Calculated properties

| Compound | Space group | Case | Theory | Result |
|---|---|---|---|---|
| (100) C$_6$H$_8$Cl$_2$CuN$_2$ surface | #12 | H$_2$Cl termination above 2 H | r²SCAN+rVV10 | local magnetic moment of the topmost Cu atoms 0.59 μ_B |
| (110) α-NiMoO$_4$ surface | #12 | 2 O termination above NiO | r²SCAN+U | local magnetic moment of the topmost Ni atoms 1.69 μ_B |
| rhodochrosite (MnCO3) | R-3c | (10-11) surface, ending in half a plane of MnO2 over CO | r²SCAN+U | local magnetic moment of the topmost Mn atoms 4.11 μ_B |
| TiAu | P4/mmm | (100) surface, ending in half a plane of Au over Ti | DFT-r2SCAN | local magnetic moment of the topmost Ti atoms 1.10 μ_B |